First-principles data

formula, symmetry, case, functional, energy relative to the unstrained cell [meV/atom], "mean in-plane stress, positive in tension [GPa]"
TiTa4Fe5, P4/mmm, +2.4% biaxial strain in the (001) plane, PET-OMat-S (machine-learned potential), 12.99, 6.191
monoclinic Pb7STe6, C2/m, +0.5% (001) biaxial strain, r2SCAN meta-GGA, 0.413, 0.413